compound & space group & method & remark & result \\
\hline
β-NaFeO2-type lithium gallium disulfide & - & DFT (r2SCAN) & signs depend on the cell's orientation & electronic contribution to the Pockels coefficient r$_{33}$ -1.79 pm/V; electronic contribution to the Pockels coefficient r$_{23}$ 0.78 pm/V; electronic contribution to the Pockels coefficient r$_{51}$ 0.85 pm/V; electronic contribution to the Pockels coefficient r$_{13}$ 0.85 pm/V; electronic contribution to the Pockels coefficient r$_{42}$ 0.75 pm/V \\
MoTeSe & #160 & r²SCAN and r²SCAN+rVV10 & signs depend on the cell's orientation & electronic contribution to the Pockels coefficient r$_{33}$ 7.18 pm/V; electronic contribution to the Pockels coefficient r$_{51}$ 0.23 pm/V; electronic contribution to the Pockels coefficient r$_{13}$ 0.10 pm/V; electronic contribution to the Pockels coefficient r$_{22}$ -0.16 pm/V \\
Zr$_{2}$Se$_{3}$S$_{3}$ & #6 & r²SCAN and r²SCAN+rVV10 & signs depend on the cell's orientation & electronic contribution to the Pockels coefficient r$_{11}$ 2.95 pm/V; electronic contribution to the Pockels coefficient r$_{51}$ -0.60 pm/V; electronic contribution to the Pockels coefficient r$_{13}$ -0.35 pm/V; electronic contribution to the Pockels coefficient r$_{31}$ -0.58 pm/V; electronic contribution to the Pockels coefficient r$_{33}$ -0.75 pm/V; electronic contribution to the Pockels coefficient r$_{53}$ -0.38 pm/V \\
Fe$_{2}$SeS$_{3}$ & #6 & DFT (r2SCAN) & signs depend on the cell's orientation & electronic contribution to the Pockels coefficient r$_{21}$ -0.23 pm/V; electronic contribution to the Pockels coefficient r$_{11}$ -0.26 pm/V; electronic contribution to the Pockels coefficient r$_{31}$ -0.21 pm/V; electronic contribution to the Pockels coefficient r$_{13}$ -0.19 pm/V; electronic contribution to the Pockels coefficient r$_{62}$ -0.19 pm/V; electronic contribution to the Pockels coefficient r$_{23}$ -0.19 pm/V \\
Ba8In8O19 & Cm & DFT (r2SCAN) & signs depend on the cell's orientation & electronic contribution to the Pockels coefficient r$_{13}$ -0.40 pm/V; electronic contribution to the Pockels coefficient r$_{33}$ -0.23 pm/V; electronic contribution to the Pockels coefficient r$_{51}$ -0.38 pm/V; electronic contribution to the Pockels coefficient r$_{21}$ 0.14 pm/V; electronic contribution to the Pockels coefficient r$_{31}$ -0.09 pm/V; electronic contribution to the Pockels coefficient r$_{23}$ 0.25 pm/V \\
HfZrS$_{6}$ & #6 & r²SCAN and r²SCAN+rVV10 & signs depend on the cell's orientation & electronic contribution to the Pockels coefficient r$_{33}$ 1.21 pm/V; electronic contribution to the Pockels coefficient r$_{42}$ -0.05 pm/V; electronic contribution to the Pockels coefficient r$_{13}$ -0.05 pm/V; electronic contribution to the Pockels coefficient r$_{31}$ -0.09 pm/V; electronic contribution to the Pockels coefficient r$_{53}$ -0.07 pm/V; electronic contribution to the Pockels coefficient r$_{11}$ 0.03 pm/V \\
LaY$_{3}$Sc$_{4}$O$_{12}$ & #6 & DFT (r2SCAN) & signs depend on the cell's orientation & electronic contribution to the Pockels coefficient r$_{42}$ 0.00 pm/V; electronic contribution to the Pockels coefficient r$_{23}$ 0.00 pm/V; electronic contribution to the Pockels coefficient r$_{62}$ 0.06 pm/V; electronic contribution to the Pockels coefficient r$_{21}$ 0.06 pm/V; electronic contribution to the Pockels coefficient r$_{33}$ -0.06 pm/V; electronic contribution to the Pockels coefficient r$_{13}$ 0.06 pm/V \\
Sr$_{2}$Ca$_{2}$BiSbO & #107 & r²SCAN and r²SCAN+rVV10 & signs depend on the cell's orientation & electronic contribution to the Pockels coefficient r$_{13}$ -0.03 pm/V; electronic contribution to the Pockels coefficient r$_{51}$ -0.03 pm/V; electronic contribution to the Pockels coefficient r$_{33}$ -0.22 pm/V \\
Ga$_{2}$GeS & #122 & DFT (r2SCAN) & signs depend on the cell's orientation & electronic contribution to the Pockels coefficient r$_{63}$ 3.62 pm/V; electronic contribution to the Pockels coefficient r$_{41}$ 3.30 pm/V \\
SbP3O9 & Cc & DFT (r2SCAN) & signs depend on the cell's orientation & electronic contribution to the Pockels coefficient r$_{33}$ -1.00 pm/V; electronic contribution to the Pockels coefficient r$_{11}$ 0.10 pm/V; electronic contribution to the Pockels coefficient r$_{31}$ 0.27 pm/V; electronic contribution to the Pockels coefficient r$_{21}$ 0.09 pm/V; electronic contribution to the Pockels coefficient r$_{53}$ 0.25 pm/V; electronic contribution to the Pockels coefficient r$_{62}$ 0.08 pm/V \\
Ca$_{2}$AgBiS$_{4}$ & #42 & DFT (r2SCAN) & signs depend on the cell's orientation & electronic contribution to the Pockels coefficient r$_{51}$ 5.34 pm/V; electronic contribution to the Pockels coefficient r$_{33}$ -1.18 pm/V; electronic contribution to the Pockels coefficient r$_{13}$ 4.89 pm/V; electronic contribution to the Pockels coefficient r$_{23}$ 0.72 pm/V; electronic contribution to the Pockels coefficient r$_{42}$ 0.64 pm/V \\
Ba$_{2}$SnS$_{4}$ & #40 & r²SCAN and r²SCAN+rVV10 & signs depend on the cell's orientation & electronic contribution to the Pockels coefficient r$_{42}$ 2.23 pm/V; electronic contribution to the Pockels coefficient r$_{13}$ -1.99 pm/V; electronic contribution to the Pockels coefficient r$_{23}$ 2.42 pm/V; electronic contribution to the Pockels coefficient r$_{51}$ -1.92 pm/V; electronic contribution to the Pockels coefficient r$_{33}$ 0.88 pm/V \\